Computed values

H2* on Si-terminated C54-TiSi2(111) precovered by H* at 17.6 nm⁻² (in-plane cell area 1.36 nm²) was studied in rev-vdW-DF2 (remark: this method missed its lab check on clean surfaces; the surface itself rearranges; the layer has a lower arrangement that the search missed; the search may have missed a lower arrangement of the layer; may include a further rebuilding of the surface), where its adsorption energy (negative if bound) equals -0.05 eV and its change in adsorption energy from the clean surface (positive if weaker) equals 0.00 eV.
Be at the Ga position complexed with Si at the Ga position in α-GaN (charge 0, Cs symmetry, local vibrational mode: the 9th highest of 9, shared by the defect's Si and Be, in a phonon gap) was studied in r2SCAN meta-GGA (remark: its lab check passed, but had no case like this), where its isotope shift of the harmonic wavenumber (³⁰Si in place of ²⁸Si at the defect's Si) equals -3.3 cm-1 and its isotope shift of the harmonic wavenumber (¹⁵N in place of ¹⁴N at an N 1.76 Å from the defect's Si) equals -1.2 cm-1.
Within RPBE//rev-vdW-DF2, the reaction Ru(acac)3(g) + 69/4 O2(g) → Ru(s) + 15 CO2(g) + 21/2 H2O(g) (acac: acetylacetonate) (remark: this method missed its lab check, putting depositions too far uphill) is found to have an electronic reaction energy of -71.13 eV, a reaction free energy with each gas at 1 bar (200 °C) of -75.47 eV, a reaction free energy with each gas at 1 bar (300 °C) of -76.42 eV and a reaction free energy with each gas at 1 bar (400 °C) of -77.37 eV.
Within r2SCAN on r2SCAN+rVV10 geometries, intact adsorbed ClF3 on bare TiO2 anatase (101) surface (surface concentration Γ = 0.86 nm⁻²) (remark: at best metastable, as a reacted form is lower) is found to have a shift of the vacuum level by the adsorbate (relative to the adsorbate-free surface) of 0.31 eV.
Within r2SCAN with HSE06 band edges, Sn at the Mg position in ordered Mg0.125Zn0.875Se (space group F-43m, No. 216) (ordered alloy, at the chemical-potential limit that minimizes the defect formation energy, μ_Sn = 0 eV and μ_Mg = -2.04 eV referenced to the elements) (remark: not checked against measurements) is found to have a formation energy with Fermi level at valence band top (charge +2) of -1.41 eV, a formation energy with Fermi level at valence band top (charge +1) of -0.10 eV, a formation energy with Fermi level at valence band top (charge 0) of 1.66 eV and a formation energy with Fermi level in mid gap of 1.09 eV.
[Ru(C2H6NO)(C2H7NO)(H2O)2]2+ (solvent: water) (octahedral, doublet, ligand bound by 1 alcohol O, 1 alcohol OH and 2 amine N, protonated at coordinated alcohol O; ligand, in any protonation state: ethanolamine) was studied in ωB97M-V/SMD//B3LYP-D4 with no outer waters, where its HOMO energy equals -9.289 eV, its LUMO energy (may be a diffuse state) equals -0.576 eV, its continuum solvation energy equals -847.0 kJ/mol and its dipole moment (about the center of mass) equals 9.02 D.
rock salt-type AlN:Be,Ti (8.33% Be, 8.33% Ti, relative to all cations) (zero pressure, one Al40Be4Ti4N48 SQS) was studied in r2SCAN+rVV10, where its mean Bader charge of Al equals 2.54 e, its mean Bader charge of Ti equals 2.11 e, its mean Bader charge of Be equals 1.75 e and its mean Bader charge of N equals -2.44 e.
Within r2SCAN+rVV10//rev-vdW-DF2, the reaction Co(Me-amd)2(g) + 8/3 O3(g) → Co(s) + 4 CO2(g) + 4 HCN(g) + 7 H2(g) (Me-amd: N,N'-dimethylacetamidinate) (remark: this method missed its lab check, putting depositions too far uphill) is found to have an electronic reaction energy of -12.88 eV, a reaction free energy with each gas at 1 bar (200 °C) of -21.49 eV, a reaction free energy with each gas at 1 bar (300 °C) of -22.96 eV and a reaction free energy with each gas at 1 bar (400 °C) of -24.44 eV.
Within DFT-LDA, monoclinic Hf0.25Zr0.75O2, space group P21/c, doped with yttrium (6.25% of cation sites) and containing 1.56% compensating oxygen vacancies (zero pressure, one Zr23Hf7Y2O63 SQS) (remark: not checked against measurements) is found to have a mean optical permittivity of 5.11.
A Ga atom (bonded to 4 O; 2.88 Å from the defect) at interstitial H (charge -1; as a hydroxyl; nearest metals Ga at 2.3 Å, In at 2.3 Å, In at 2.6 Å, In at 2.9 Å and Ga at 2.9 Å) in amorphous In-Ga-Zn-O (In:Ga:Zn = 3:2:1) was studied in LAK on r2SCAN geometries (remark: such values missed their lab check; a learned potential made the glass; it may ionize in a larger cell; metals trap two of the electrons, and in HSE06 such forms are almost never as stable as charge +1), where its quadrupole coupling C_Q of ⁷¹Ga equals 15.4 MHz.
Pd_i in amorphous Ir45Ta55 (initially placed in the largest voids and relaxed, averaged over sites) was studied in PBEsol on r2SCAN geometries (remark: the same calculation in r2SCAN missed its lab check; a learned potential made the glass; single hops understate the barrier to diffusion), where its barrier of the easiest single hop equals 1.57 eV.
Within HISS + transition-state theory with r2SCAN prefactors, interstitial H in a non-crystalline In-W-Zn mixed oxide (In:W:Zn = 3:1:2 by moles of metal) (structure 5, 155 atoms per cell) (remark: a learned potential made the glass; the activation energy is too high, to judge by measurements on In-Ga-Zn oxides) is found to have an activation energy of the defect's diffusivity (charge +1, 100 to 400 °C) of 1.19 eV and a log10 of the diffusivity's Arrhenius prefactor in cm²/s (charge +1, 100 to 400 °C) of -2.0.
An O atom (bonded to 1 In and 3 Zn at 1.92 to 2.28 Å) in In-Zn-O in the amorphous phase (In:Zn at. ratio 1:5) (pristine structure from quench run 3) was studied in r2SCAN with semicore states (remark: such values missed their lab check; a learned potential made the glass), where its quadrupole coupling C_Q of ¹⁷O equals -2.15 MHz.
Within r2SCAN+rVV10, the polar Pca2₁ phase of HfO2 with 12.5 cat.% Y and compensating vacancies on 3.12% of O sites, the Y filling adjacent cation planes perpendicular to b in turn (zero stress, Hf28Y4O62 supercell, homogeneous switching via Pbcm with O atoms crossing the cation planes) (remark: this method missed its lab check; real films switch at far lower fields) is found to have an intrinsic coercive field from the path's steepest slope (forward) of 17.8 MV/cm and an intrinsic coercive field from the path's steepest slope (backward) of 19.3 MV/cm.
Within r2SCAN-D4//ωB97X-D3(BJ), the gas-phase conversion of SiH2I2 to SiHI2N(CH3)2 via protonolysis by HN(CH3)2 with release of H2 is found to have a reaction enthalpy at 298 K of -65.8 kJ/mol.
C at the O position complexed with Li at the Ga position in monoclinic Ga2O3 (charge +1, spin 1/2, on the Ga site with 6 O at a mean 2.00 Å and the O site with 4 Ga at a mean 2.01 Å, about Cs symmetry, nucleus: Li with 3 O at 1.78 to 1.92 Å and 1 C at 2.11 Å, part of the defect, 2.11 Å from the atom with the most spin) was studied in r2SCAN on HSE06 geometries (remark: this charge is never the stable one), where its isotropic ⁷Li hyperfine coupling a equals 14.0 MHz, its axial ⁷Li hyperfine coupling b (A∥ = a + 2b) equals 4.29 MHz, its quadrupole coupling eQVzz/h of ⁷Li equals -0.28 MHz and its net spin on the atom (in its Voronoi cell) equals 0.051 electrons.
A Ga atom (bonded to 4 N at 1.90 to 1.96 Å; 4.0 Å from the defect's centre; 3.5 Å into the GaN from the interface at the Ga face (0001) of GaN) at interstitial H (charge -1; 0.1 Å into the amorphous Al2O3 from the interface at the Ga face (0001) of GaN) in a stack of GaN(0001)–Al2O3 interface structure was studied in HSE06 hybrid DFT (remark: one small model of the interface; the glass has partly ordered), where its intrinsic-atomic-orbital (IAO) charge of Ga (ground state) equals 0.85 e.
Within r2SCAN+rVV10, a near-interface O dangling-bond defect (O bonded to two Hf) with additional H in a-HfO2/monolayer MoS2 (d_int = 1.5 Å (in a-HfO2, from interface #2)) (remark: one site in one model; shallow levels aren't counted; a lower structure may be missing) is found to have a stable charge across the gap of monolayer MoS2 of 0.00 e.
cubic ZnS:Br (F-43m) with Br_S on 3.12% of S sites, 8.0×10²⁰ cm⁻³ (neutral dopants in a periodic supercell, undoped r2SCAN lattice parameters, without SOC) was studied in r2SCAN meta-GGA (remark: the same calculation in HSE06 missed its lab check), where its theoretical change in the band gap on doping (between the host-like band edges) equals -0.012 eV.
As on Ga's site near the interface of HfO2 on GaAs(110) (4.9 Å into the GaAs from interface 2, the lower (110) face of GaAs against HfO2, at a site bonded to 4 As) was studied in HSE06 hybrid DFT (remark: one site in one model; this method missed its lab check), where its transition level above valence band of GaAs (+2/+1) equals 0.26 eV, its transition level below conduction band of GaAs (+2/+1) equals 0.98 eV, its transition level above valence band of amorphous HfO2 (+2/+1) equals 3.43 eV, its transition level below conduction band of amorphous HfO2 (+2/+1) equals 2.13 eV, its transition level above valence band of GaAs (+1/0) equals 0.63 eV and its transition level below conduction band of GaAs (+1/0) equals 0.62 eV.
Pt-site S at the (111) ISF in Pt (space group Fm-3m, No. 225) was studied in r2SCAN meta-GGA, where its Bader charge of S (on the site nearest the fault plane) equals -0.05 e, its Bader charge of S (far from the fault) equals -0.02 e and its relaxation volume (far from the fault) equals 3.1 Å³.
Within HSE06 hybrid DFT, Ga at the Mg position in rock-salt MgO (charge 0, spin 1/2, about Oh symmetry, nucleus: Mg with 6 O at 2.06 to 2.11 Å, 4.24 Å from the atom with the most spin, mean of 6 alike) (remark: this charge is never the stable one; the isotropic part lacks core polarization) is found to have an isotropic ²⁵Mg hyperfine coupling a of -7.04 MHz and an axial ²⁵Mg hyperfine coupling b (A∥ = a + 2b) of -0.32 MHz.
Within ωB97X-D3(BJ), an intermediate of the gas-phase ligand exchange MoHCp(CO)3 + AlCl3 → MoHCl(CO)3 + AlCpCl2 (spin multiplicity 1, containing both the breaking and the forming bonds) is found to have a Al-C distance (bond that the reaction forms) of 2.00 Å and a Al-C Mayer bond order (bond that the reaction forms) of 1.05.
O_i in amorphous InGaZnO4 generated with a cooling rate of 270 K/ps (at a site where it rests at charge 0 as a peroxide ion, with O bonded to Zn at 2.01 Å, Zn at 2.05 Å, In at 2.34 Å, and O bonded to Zn at 2.06 Å, Ga at 2.14 Å, Fermi level at the conduction band minimum, against ½O2) was studied in HSE06 hybrid DFT (remark: a learned potential made the glass; not checked against measurements, and a related check on crystals missed; a single hole may be bound too weakly; one site in one model; a lower form of another sort isn't counted), where its formation energy (charge -1) equals 0.34 eV.